{"formula": "orthorhombic YbNiC2", "sg": "Amm2", "xc": "PBEsol", "mean Fermi velocity [10⁵ m/s]": 0.432, "spin polarisation near the Fermi level [%]": -33.63, "largest spin moment on one atom [μB]": 0.104}
{"formula": "tetragonal GdScSb", "sg": "P4/nmm", "xc": "rMS-RPBEl", "density of states within about 0.2 eV of the Fermi level [states/eV per atom]": 0.638, "spin polarisation near the Fermi level [%]": -32.35, "largest spin moment on one atom [μB]": 7.003}
{"formula": "monoclinic CoPtB2", "sg": "C2/m", "xc": "r2SCAN", "density [g/cm³]": 12.28, "mean distance to the nearest neighbour [Å]": 1.974, "lattice constant a [Å]": 7.517, "lattice constant b [Å]": 3.108, "lattice constant c [Å]": 6.391, "β of the conventional cell [°]": 93.16}
{"formula": "tetragonal Ba2MgPd4Sb3", "sg": "P-4m2", "xc": "N12", "density of states within about 0.4 eV of the Fermi level [states/eV per atom]": 0.470}
{"formula": "D024 TiPt3", "sg": "P63/mmc", "case": "Bi substituting for Ti (site 2 of 2), 1 in 12", "xc": "HSE06", "density of states within about 0.4 eV of the Fermi level [states/eV per atom]": 0.295}
{"formula": "monoclinic CdZn2O3", "sg": "Pm", "xc": "r2SCAN", "lattice constant a [Å]": 5.787, "lattice constant b [Å]": 3.315, "lattice constant c [Å]": 8.215}
{"formula": "monoclinic Ba6Se3S2", "sg": "C2", "xc": "PBEsol", "energy of mixing from Ba6S5 and Ba6Se5 in the C2/m structure [meV/atom]": 3.150}
{"formula": "La3Ni4Si2", "sg": "C2/m", "xc": "SevenNet-0 (machine-learned potential)", "volume [Å³/atom]": 19.7}